First-principles data

compound	space group	case	theory	remark	result
VTiCN	I4₁md, #109	-	rSCAN	-	near-Fermi-level density of states (DOS, window half-width ≈ 0.2 eV) 0.490 states/eV per atom
Hf₃Si₂	P4/mbm, #127	(001) plane strained biaxially by +1%	r2SCAN	-	near-Fermi-level density of states (DOS, window half-width ≈ 0.2 eV) 0.649 states/eV per atom; strain energy 3.048 meV per atom; ⟨σ_∥⟩ (tension positive) 2.473 GPa
Ru₂NiAl₃	P3̄m1, #164	(0001) plane strained biaxially by +4.5%	HSE06	-	near-Fermi-level density of states (DOS, window half-width ≈ 0.2 eV) 0.193 states/eV per atom; strain energy 64.91 meV per atom; ⟨σ_∥⟩ (tension positive) 17.00 GPa
Co₅Pt	Cmmm, #65	-	rVV10	-	near-Fermi-level density of states (DOS, window half-width ≈ 0.2 eV) 1.135 states/eV per atom; spin polarization near the Fermi level -65.48 %; largest local magnetic moment (spin contribution) 1.660 Bohr magnetons
TaSi₂C₃	P3m1, #156	-	r2SCAN	-	near-Fermi-level density of states (DOS, window half-width ≈ 0.2 eV) 0.346 states/eV per atom
C49 HfSi2	Cmcm	at 16 GPa	HSE06	-	near-Fermi-level density of states (DOS, window half-width ≈ 0.2 eV) 0.160 states/eV per atom
Y3TiO	Pm-3m	on the lattice of Y3ZrO	LDA	-	near-Fermi-level density of states (DOS, window half-width ≈ 0.2 eV) 1.328 states/eV per atom
MgAg₄Zn₂Ga	P4/mmm, #123	lattice parameters set to MgPd₄Zn₂Ga values	PBEsol	-	near-Fermi-level density of states (DOS, window half-width ≈ 0.2 eV) 0.230 states/eV per atom
TaVTi₄Ga₂	I4/mmm, #139	-	r2SCAN+SOC	-	near-Fermi-level density of states (DOS, window half-width ≈ 0.2 eV) 0.990 states/eV per atom; largest local magnetic moment (spin contribution) 1.875 Bohr magnetons; largest absolute orbital contribution to an atom's magnetic moment 0.015 Bohr magnetons
ScPtC₂	P4/nmm, #129	-	HSE06	-	near-Fermi-level density of states (DOS, window half-width ≈ 0.2 eV) 0.206 states/eV per atom
TaNbWMo	I4/mmm, #139	(001) plane strained biaxially by -0.5%	optPBE-vdW	-	near-Fermi-level density of states (DOS, window half-width ≈ 0.2 eV) 0.640 states/eV per atom; strain energy 1.211 meV per atom; ⟨σ_∥⟩ (tension positive) -2.018 GPa
SrNiAuGa	R3m	-	PBEsol	-	near-Fermi-level density of states (DOS, window half-width ≈ 0.2 eV) 0.518 states/eV per atom; mean carrier speed at the Fermi energy 6.080 10⁵ m/s; G_VRH 27.68 GPa; E_Hill 72.62 GPa; C11 131.9 GPa; C12 58.21 GPa
MgIr₂Ga	P4/mmm, #123	-	LDA (VWN)	-	near-Fermi-level density of states (DOS, window half-width ≈ 0.2 eV) 0.300 states/eV per atom; mean carrier speed at the Fermi energy 8.169 10⁵ m/s
MoZn₃	Pmm2, #25	-	HSE06	-	near-Fermi-level density of states (DOS, window half-width ≈ 0.2 eV) 0.252 states/eV per atom; mean carrier speed at the Fermi energy 4.757 10⁵ m/s
CoPdNi2	R3m	+2.4% biaxial strain in the (0001) plane, other dimensions held	HISS	doubtful: the cell isn't fully relaxed	near-Fermi-level density of states (DOS, window half-width ≈ 0.2 eV) 0.285 states/eV per atom; spin polarization near the Fermi level -20.89 %; largest local magnetic moment (spin contribution) 1.976 Bohr magnetons; strain energy -19.92 meV per atom; ⟨σ_∥⟩ (tension positive) -0.329 GPa
TiTaMoRu	P4mm, #99	-	r2SCAN	-	near-Fermi-level density of states (DOS, window half-width ≈ 0.2 eV) 0.693 states/eV per atom; mean carrier speed at the Fermi energy 4.205 10⁵ m/s; Drude plasma energy ħω_p averaged over directions 5.730 eV; Drude ħω_p (ab-plane component) 5.967 eV; ħω_p,c 5.224 eV; directionally averaged resistivity–mean free path product 8.539 10⁻¹⁶ Ω m²
ruthenium dinitride	Pnnm, #58	P = 3 GPa	r2SCAN	-	near-Fermi-level density of states (DOS, window half-width ≈ 0.2 eV) 0.336 states/eV per atom
ScAu2AgGa2	P-3m1	on the lattice of YAu2AgGa2	r2SCAN	-	near-Fermi-level density of states (DOS, window half-width ≈ 0.2 eV) 0.465 states/eV per atom; Drude plasma energy ħω_p averaged over directions 5.732 eV; Drude ħω_p (ab-plane component) 5.761 eV; ħω_p,c 5.674 eV; directionally averaged resistivity–mean free path product 11.14 10⁻¹⁶ Ω m²; ρ_0λ within the basal plane 10.67 10⁻¹⁶ Ω m²
PdAu	C2/m	-	MS-PBEl	-	near-Fermi-level density of states (DOS, window half-width ≈ 0.2 eV) 0.854 states/eV per atom; mean carrier speed at the Fermi energy 3.660 10⁵ m/s
Hf2ScN	P63/mmc	-	r2SCAN+SOC	-	near-Fermi-level density of states (DOS, window half-width ≈ 0.2 eV) 0.771 states/eV per atom
Al₄N₃Sb	Cm, #8	-	r2SCAN+D3(BJ)	-	near-Fermi-level density of states (DOS, window half-width ≈ 0.2 eV) 0.218 states/eV per atom
MoN	P63/mmc	-	r2SCAN	-	near-Fermi-level density of states (DOS, window half-width ≈ 0.2 eV) 0.353 states/eV per atom
VNi	P4/mmm, #123	-	rMS-RPBEl	-	near-Fermi-level density of states (DOS, window half-width ≈ 0.2 eV) 0.896 states/eV per atom; mean carrier speed at the Fermi energy 3.701 10⁵ m/s
CaRuNiSi₂	I4̄m2, #119	-	LAK	-	near-Fermi-level density of states (DOS, window half-width ≈ 0.2 eV) 0.335 states/eV per atom
OsTlOCl₄	C2/m, #12	(100) plane strained biaxially by +3%	rVV10	-	near-Fermi-level density of states (DOS, window half-width ≈ 0.2 eV) 0.648 states/eV per atom; strain energy 18.02 meV per atom; ⟨σ_∥⟩ (tension positive) 4.014 GPa
Pd₂Tl₃	P3̄m1, #164	(101̄0) plane strained biaxially by -2.4%	TM	-	near-Fermi-level density of states (DOS, window half-width ≈ 0.2 eV) 0.289 states/eV per atom; strain energy 10.62 meV per atom; ⟨σ_∥⟩ (tension positive) -3.165 GPa
zirconium nitride	P6̄2m, #189	(0001) plane strained biaxially by +2.4%, remaining dimensions unchanged	HSE06	-	near-Fermi-level density of states (DOS, window half-width ≈ 0.2 eV) 0.606 states/eV per atom; strain energy 23.14 meV per atom; ⟨σ_∥⟩ (tension positive) 11.23 GPa
Nb3Ta4Mo	P4/mmm	-	WC	-	near-Fermi-level density of states (DOS, window half-width ≈ 0.2 eV) 1.252 states/eV per atom
ZrNbRe₂	P4/mmm, #123	-	PBEsol+SOC	-	near-Fermi-level density of states (DOS, window half-width ≈ 0.2 eV) 0.603 states/eV per atom; mean carrier speed at the Fermi energy 5.167 10⁵ m/s
rock-salt cadmium selenide	-	(110) plane strained biaxially by +2.4%	MS2	-	near-Fermi-level density of states (DOS, window half-width ≈ 0.2 eV) 0.158 states/eV per atom; mean carrier speed at the Fermi energy 3.556 10⁵ m/s; strain energy 8.724 meV per atom; ⟨σ_∥⟩ (tension positive) 2.580 GPa
YCu2GeSi	I4mm	-	HSE12s	-	near-Fermi-level density of states (DOS, window half-width ≈ 0.2 eV) 0.167 states/eV per atom
Ti₆Cd₂Cu	Fmmm, #69	+1.5% uniaxial deformation along [010]	HSE06	-	near-Fermi-level density of states (DOS, window half-width ≈ 0.2 eV) 0.363 states/eV per atom